DFT results

Calculations on Sn2MgBeP4 (I-42m) with DFT-PBEsol (remark: doubtful) yield a mean electronic relative permittivity of 11.27 and a long-wavelength refractive index (mean over directions) of 3.357.

Calculations on AlNaSTe (I212121) with DFT-PBEsol yield a mean electronic relative permittivity of 5.215 and a long-wavelength refractive index (mean over directions) of 2.284.

Calculations on Al4ScP3Se3 (Pmm2) with DFT-r2SCAN (remark: doubtful) yield a mean electronic relative permittivity of 6.556 and a long-wavelength refractive index (mean over directions) of 2.561.

With r2SCAN+D4, we obtain for ordered CaS0.25Se0.75 (Cmmm) a mean electronic relative permittivity of 4.963 and a long-wavelength refractive index (mean over directions) of 2.228.

Calculations on KAs3 (I4/mcm) with DFT-r2SCAN (remark: doubtful: it relaxed to a cell whose proportions differ from the given one's by over 8%) yield a mean electronic relative permittivity of 7.867 and a long-wavelength refractive index (mean over directions) of 2.805.

With DFT-PBEsol, we obtain for GaBr2I (P63/mmc) (ε_biax = -0.5% in the (11-20) plane) (remark: doubtful) a mean electronic relative permittivity of 5.459 and a long-wavelength refractive index (mean over directions) of 2.337.

With DFT-PBEsol, we obtain for Cs4FrHBr4 (I4/m) a mean electronic relative permittivity of 2.769, a long-wavelength refractive index (mean over directions) of 1.664 and a birefringence (extraordinary less ordinary index) of 0.007.

Calculations on ordered Cd0.25Mg0.75S0.5Te0.5 (Pm) with DFT-PBEsol (remark: doubtful) yield a mean electronic relative permittivity of 5.601 and a long-wavelength refractive index (mean over directions) of 2.367.

Calculations on Zn3MoO6 (R3) with AM05 yield a mean electronic relative permittivity of 6.125, a long-wavelength refractive index (mean over directions) of 2.475 and a birefringence (extraordinary less ordinary index) of -0.116.

Calculations on ordered ZnS0.25Se0.5Te0.25 (Pmm2) with r2SCAN+D3(BJ)-ATM yield a mean electronic relative permittivity of 6.588 and a long-wavelength refractive index (mean over directions) of 2.567.

With DFT-PBEsol, we obtain for ordered Cs0.5K0.5AgTe (P-3m1) (fixed CsKNa2Te2 cell) (remark: doubtful) a mean electronic relative permittivity of 7.710 and a long-wavelength refractive index (mean over directions) of 2.777.

With DFT-r2SCAN, we obtain for ordered In0.6Ga0.2Al0.2P (Cm) a mean electronic relative permittivity of 9.089 and a long-wavelength refractive index (mean over directions) of 3.015.

With r2SCAN+D4, we obtain for Ga4SrSe7 (C2/c) a mean electronic relative permittivity of 5.933 and a long-wavelength refractive index (mean over directions) of 2.436.

With r2SCAN+D3(BJ)-ATM, we obtain for GaCuC4P3N (R3m) a mean electronic relative permittivity of 3.448, a long-wavelength refractive index (mean over directions) of 1.857 and a birefringence (extraordinary less ordinary index) of -0.247.

With DFT-PBEsol, we obtain for ordered K0.5Na0.5AgC2N2 (P2/m) a mean electronic relative permittivity of 2.750 and a long-wavelength refractive index (mean over directions) of 1.658.

Calculations on LuMgNS (P4/mmm) (fixed MgScNS cell) with DFT-r2SCAN (remark: doubtful: two programs disagree under PBEsol) yield a mean electronic relative permittivity of 7.377 and a long-wavelength refractive index (mean over directions) of 2.716.

Calculations on perovskite lanthanum yttriate ((001)-plane biaxial strain: +2.4%, cell clamped out of plane) with r2SCAN+D3(BJ)-ATM yield a mean electronic relative permittivity of 4.215 and a long-wavelength refractive index (mean over directions) of 2.053.

With DFT-r2SCAN, we obtain for BaCaSeS (P1) a mean electronic relative permittivity of 4.798 and a long-wavelength refractive index (mean over directions) of 2.191.

Calculations on ordered Rb0.5K0.5TlCl2 (P2/m) with DFT-PBEsol yield a mean electronic relative permittivity of 3.221 and a long-wavelength refractive index (mean over directions) of 1.795.

With r2SCAN+D3(BJ)-ATM, we obtain for OsCaBaO6 (P3) a mean electronic relative permittivity of 6.119 and a long-wavelength refractive index (mean over directions) of 2.474.

Calculations on Ac4N2SeO2 (C2/m) with DFT-r2SCAN (remark: doubtful) yield a mean electronic relative permittivity of 5.494 and a long-wavelength refractive index (mean over directions) of 2.344.

With DFT-r2SCAN, we obtain for PbSrBa2Te4 (P2/m) a mean electronic relative permittivity of 6.856 and a long-wavelength refractive index (mean over directions) of 2.619.

Calculations on BAl3P3Sb (Amm2) with DFT-PBEsol (remark: doubtful) yield a mean electronic relative permittivity of 10.12 and a long-wavelength refractive index (mean over directions) of 3.181.

Calculations on Al2GaYN4 (Pmm2) with BLYP yield a mean electronic relative permittivity of 5.644 and a long-wavelength refractive index (mean over directions) of 2.376.

Calculations on GaAlInP3 (Cc) with DFT-PBEsol yield a mean electronic relative permittivity of 9.964 and a long-wavelength refractive index (mean over directions) of 3.156.

Calculations on Ag4HF3 (Pm-3m) with AM05 (remark: doubtful: the k-mesh, or the interpolation on it, may be too coarse) yield a mean electronic relative permittivity of 8.367.

With r2SCAN+D3(BJ)-ATM, we obtain for Zn4InGaO7 (P63/mmc) (+3% uniaxial strain along [1-100]) a mean electronic relative permittivity of 4.177 and a long-wavelength refractive index (mean over directions) of 2.044.

Calculations on In2S2Se (R-3m) with SG4 (remark: doubtful) yield a mean electronic relative permittivity of 9.948 and a long-wavelength refractive index (mean over directions) of 3.154.

With DFT-r2SCAN, we obtain for ordered Sr1.5Ca0.5SnO4 (Pm) a mean electronic relative permittivity of 3.679 and a long-wavelength refractive index (mean over directions) of 1.918.

With DFT-r2SCAN, we obtain for hexagonal perovskite barium nickel trioxide a mean electronic relative permittivity of 5.557 and a long-wavelength refractive index (mean over directions) of 2.357.

Calculations on Cs2SI4Br2 (I4/mmm) with r2SCAN+D3(BJ)-ATM (remark: doubtful) yield a mean electronic relative permittivity of 5.535 and a long-wavelength refractive index (mean over directions) of 2.353.

Calculations on IrCdKH6 (F-43m) with N12 yield a mean electronic relative permittivity of 5.009, a long-wavelength refractive index (mean over directions) of 2.238 and a birefringence (extraordinary less ordinary index) of 0.000.